DFT results

| formula | symmetry | method | volume per atom [Å3/atom] |
|---|---|---|---|
| BaHgUBr6 | No. 163 | r2SCAN+rVV10 | 42 |